DFT results

LAK on r2SCAN geometries predicts that bulk GaAs (F-43m) in which 3.12% of the gallium sites are occupied by manganese (impurity density 6.9×10²⁰ cm⁻³) (periodic dopant array, charge state q = 0, cell fixed to the undoped r2SCAN lattice, local symmetry -43m, no SOC) (remark: not checked against measurements) has a mean energy of the minority-spin Mn d level in the conduction band above the valence band edge of 2.15 eV, a lower band edge of the minority-spin Mn d states inside the conduction band, above E_V of 1.83 eV, a top of the minority-spin Mn d level in the conduction band above the valence band edge of 2.92 eV, an electron filling of the minority-spin manganese d level within the conduction band of 0.0 % and a fraction of the minority-spin Mn d conduction-band state localized on Mn of 52 %.
LAK on r2SCAN geometries predicts that 0.781 at.% Mn-substituted Si (Fd-3m, impurity density 3.9×10²⁰ cm⁻³) (neutral dopants on a regular lattice, r2SCAN cell of the dopant-free crystal, SOC off) (remark: not checked against measurements; the valence band edge is ill-defined) has a mean energy of the minority-spin Mn d level in the conduction band above the valence band edge of 1.86 eV, a lower band edge of the minority-spin Mn d states inside the conduction band, above E_V of 1.22 eV, a top of the minority-spin Mn d level in the conduction band above the valence band edge of 2.26 eV, an electron filling of the minority-spin manganese d level within the conduction band of 0.0 % and a fraction of the minority-spin Mn d conduction-band state localized on Mn of 43 %.